Computed values

## non-crystalline InGaZnO4 formed by cooling at 270 kelvin per picosecond, Zn atom (bonded to 4 O at 1.92 to 2.00 Å), non-defective cell, melt-quench realization 7
DFT (r2SCAN) results
remark: such values missed their lab check; a learned potential made the glass; the sign means little, as η is near 1
C_Q (e²qQ/h) of ⁶⁷Zn: -14.0 MHz
η (EFG): 0.91